Calculated properties

Formula & Space group & System & Theory & Remark & Result \\
\hline
layered hexagonal (held flat) GaN with Ca on 4.17% of the cation sites and Ti on 4.17% of the cation sites & - & stress-free, one quasi-random Ga44Ca2Ti2N48 cell & r2SCAN & not checked against measurements & energy referenced to the wurtzite polymorph 428.8 meV per formula unit \\
gas-phase reaction BiMe2(NMe2) → BiMe2 + NMe2 & - & - & a collision-limit estimate on r2SCAN-D4//PBE0-D3(BJ) & not checked against measurements & log₁₀ of the upper-bound high-pressure-limit rate coefficient in s⁻¹ at 200 °C 1.5; log₁₀ of the upper-bound high-pressure-limit rate coefficient in s⁻¹ at 300 °C 4.5; log₁₀ of the upper-bound high-pressure-limit rate coefficient in s⁻¹ at 400 °C 6.7 \\
initially bare a-Al$_{2}$O$_{3}$ with 5.4 HCl adsorbed per nm² & - & 1.11 nm^2 surface supercell & rev-vdW-DF2//r2SCAN+rVV10 & a rebuilt layer, which a real surface needn't reach; one patch of a glass that a learned potential made & vacuum potential energy step change from the unmodified surface, relative to the deep-slab potential 1.25 eV \\
amorphous Si$_{3}$N$_{4}$ surface with 4.3 NH$_{2}$ nm⁻² and 4.3 NH nm⁻² & - & SiHCl3 adsorbed, simulation cell cross-section 1.16 nm² & transition-state theory on ωB97M-V//r2SCAN+rVV10 & not checked against measurements; includes a surface proton's move; one patch of a glass that a learned potential made; the slab has a lower form & activation energy of non-dissociative desorption at 250 °C (Arrhenius) 0.83 eV; log10 of the first-order rate constant for molecular desorption in s⁻¹ at 150 °C 8.1; log10 of the first-order rate constant for molecular desorption in s⁻¹ at 250 °C 10.0; log10 of the first-order rate constant for molecular desorption in s⁻¹ at 350 °C 11.3; log10 of the first-order rate constant for molecular desorption in s⁻¹ at 450 °C 12.2 \\
wurtzite AlN co-doped with Li (16.7% of cation sites) and V (16.7% of cation sites) & - & fully relaxed, single Al$_{32}$Li$_{8}$V$_{8}$N$_{48}$ SQS, single domain & HSE06 & not checked against measurements; only r2SCAN+rVV10 found the lowest electronic state & e33 2.48 C/m2; e31 -0.32 C/m2; e15 -0.28 C/m2; e31,f -1.67 C/m2 \\
amorphous mixed oxide of indium, gallium and zinc in the atomic proportions 2:2:1 & - & O atom (bonded to 1 In, 1 Ga and 2 Zn at 1.85 to 2.19 Å), quenched structure 8, no defects & r2SCAN with semicore states & such values missed their lab check; a learned potential made the glass & NQCC C_Q for ¹⁷O 3.01 MHz \\
(Ca, Zr)-codoped Al$_{0.75}$Sc$_{0.25}$N in the rocksalt structure (4.17% and 4.17% of cation sites, respectively) & - & fully relaxed Al$_{32}$Sc$_{12}$Zr$_{2}$Ca$_{2}$N$_{48}$ supercell, one special quasi-random structure & PBEsol & the same calculation in r2SCAN+rVV10 missed its lab check & energy referenced to the wurtzite polymorph 68.9 meV per formula unit \\
gas-phase dissociative ionization e⁻ + ZnMe(dmp) → ZnMe⁺ + dmp + 2 e⁻ & - & dmp: 3-dimethylaminopropyl & r2SCAN-D4//ωB97X-D3(BJ) & not checked against measurements & thermochemical threshold at 0 K 10.56 eV \\
SiHCl on Ni/Si-terminated NiSi(111) & - & - & optB88-vdW//rev-vdW-DF2 & the same calculation in rev-vdW-DF2 missed its lab check & energy of formation from SiH$_{4}$(g), HCl(g) and H$_{2}$(g) -1.65 eV \\
orthorhombic ScSi & Cmcm, orthorhombic & Si-on-Sc antisite defect & RPBE + dilute-defect thermodynamics & not checked against measurements & effective formation energy at 300 °C in the stoichiometric crystal 2.64 eV; Arrhenius formation energy at 300 °C in Sc-rich material (0.2 at.% excess Sc) 6.52 eV; Arrhenius formation energy at 300 °C in Si-rich material (0.2 at.% excess Si) 0.00 eV \\
electron-induced dipolar dissociation of gaseous BrF$_{4}$ into F⁻ and BrF$_{3}$⁺ & - & - & ωB97M-V//ωB97X-D3(BJ) & not checked against measurements & thermochemical threshold at 0 K 9.73 eV \\
surface dissociation step CH$_{3}$NH* + * → CH$_{2}$NH* + H* on Hf/N-terminated HfN(100) & - & - & r2SCAN+rVV10//rev-vdW-DF2 & the same calculation in rev-vdW-DF2 missed its lab check; the program warned about an electronic state & energy barrier for the surface reaction from the adsorbed initial state 0.90 eV \\
bare Co(0001) & - & surface Co atom (bonded to 9 Co, and to Al of the adsorbate; level with the adsorbate-free surface's top heavy atom; one of 3 alike) beside reacted AlMe3 (split into CH3Al (on Co) and 2 × CH3 (on Co)), coverage 1.19 per nm² & r2SCAN+rVV10 & other products may be lower & shortest Co-Co bond distance 2.39 Å; longest Co-Co bond distance 2.50 Å; interatomic distance of the Co-Al bond (substrate to adsorbate) 2.42 Å \\
amorphous In-Ga-Zn oxide (In:Ga:Zn = 3:2:1) & - & Zn atom (bonded to 5 O; to 4 O without the defect; 4.00 Å from the defect) at an O vacancy holding one H (charge -1; as H on metal; the missing O was bonded to 2 In and 2 Ga; nearest metals In at 2.0 Å, In at 2.3 Å, Ga at 2.3 Å, Ga at 2.3 Å and In at 2.9 Å) & HSE06 on r2SCAN geometries & such values missed their lab check; a learned potential made the glass; it may ionize in a larger cell; metals trap two of the electrons, and in HSE06 such forms are almost never as stable as charge +1 & ⁶⁷Zn NMR quadrupolar coupling parameter C_Q 21.5 MHz \\
Si-for-Al substitution at the Σ7 [$\bar{1}$11] (321) symmetrical tilt GB of RuAl (CsCl prototype) & - & GB solute coverage = 3.0 atoms nm⁻² & PBEsol + Landauer transport & the same calculation in r2SCAN missed its lab check on pure metals' clean boundaries; may not be converged & change in specific resistance relative to the clean grain boundary -0.060 fΩ m²; resistance-area product 1.01 fΩ m²; mean electron reflection probability 58.0 %; G/A (Landauer) 0.5751 ×10¹⁵ S/m² \\
silanol-terminated alpha-cristobalite SiO$_{2}$ (101) surface, 4.9 OH nm⁻², all single silanols & - & etch step (*O)2(*S)SiF + CH3F(g) → (*O)(*S)SiF2 + *OCH3 (CH3F breaking the Si-O back bond; S in place of one of the site's O neighbours), 1.63 nm^2 surface supercell & HSE06-D3(BJ)//r2SCAN+rVV10 & not checked against measurements & ΔE from the separated reactants to the product 0.47 eV \\
SiO$_{2}$ glass with six Si atoms per OH group (represented by Si$_{36}$O$_{75}$H$_{6}$) & - & reaction Si-OH + H2O → Si-OH + H2O of one molecule with one Si-OH bond, for cleavage of one typical Si–O bond of length 1.61 Å, Si center bound to 4 O, departing O bound to 1 H and 1 Si, Si–O–H angle 127° & r2SCAN on r2SCAN+rVV10 geometries & barely checked against measurements; the glass is a bond-switching model; probably about 0.2 eV too low, to judge by coupled cluster on molecules & reaction barrier measured from the free molecule and the empty glass 1.13 eV; E$_{act}$ with respect to the molecule's most favorable state next to the bond 1.50 eV \\
elementary step PtCl$_{2}$* → PtCl* + Cl* on the Si-terminated (011) surface of PtSi (axes b < a < c) & - & - & harmonic transition-state theory on rev-vdW-DF2 & this method missed its lab check on barriers; the surface itself rearranges & log₁₀ of the forward rate constant k$_{f}$ (s⁻¹) at 200 °C 7.8; log₁₀ of the forward rate constant k$_{f}$ (s⁻¹) at 300 °C 8.5; log₁₀ of the forward rate constant k$_{f}$ (s⁻¹) at 400 °C 9.0; 300 °C reverse rate constant per site at unit coverages, log10(k/s⁻¹) 3.1 \\
loss of H⁺ and 2 H$_{2}$O from [CdF$_{2}$(H$_{2}$O)$_{4}$] to form [CdF$_{2}$(OH)(H$_{2}$O)]⁻ in water & - & - & DLPNO-CCSD(T)/CBS//B3LYP-D4 plus ωB97M-V/SMD solvation with no outer waters and a literature proton hydration energy & the same calculation in ωB97M-V/SMD missed its lab check; the method's mean absolute error on like measurements is 4.4 log units & acid dissociation constant (pKa) at 25 °C 10.2 \\
gas-phase dissociation Cu(OH)(Me-amd)⁺ → Cu(OH)⁺ + Me-amd & - & Me-amd: N,N'-dimethylacetamidinato & ωB97M-V//ωB97X-D3(BJ) & not checked against measurements; a ground state's spin is unsure & energy change on dissociation at 0 K 4.37 eV \\
the gas-phase dissociative electron attachment e⁻ + CrO2(OH)2 → CrO2(OH)⁻ + OH & - & - & r2SCAN-D4//ωB97X-D3(BJ) & not checked against measurements; the double hybrid and the other functionals disagree & thermochemical threshold at 0 K 1.50 eV \\
α-In2Se3-type monolayer of In2Se3 in its polar form & - & the polar form is taken with its fourfold metal below and sixfold above, in an applied vertical field D/ε0, positive upward, atoms held fixed & r2SCAN+rVV10 & not checked against measurements & calculated E$_{g}$ (E$_{ext}$ = 2 V/nm) 1.127 eV \\
GaAs & - & O dopant on an As site, charge state +1 & r2SCAN & - & O-Ga bond length (3 nearest Ga atoms) 2.02 Å; O–Ga bond-stretching stiffness for each of the 3 Ga atoms closest to O 3.5 eV/Å²; 4th shortest O–Ga interatomic distance 3.40 Å; spring constant along the line from oxygen to the 4th closest gallium atom -0.7 eV/Å² \\
c-C(CCH)CHCH(O)CHCH/Ru(10$\bar{1}$1) & - & - & optB88-vdW//rev-vdW-DF2 & the same calculation in rev-vdW-DF2 missed its lab check & energy of formation from CH$_{4}$(g), H$_{2}$O(g) and H$_{2}$(g) 6.11 eV \\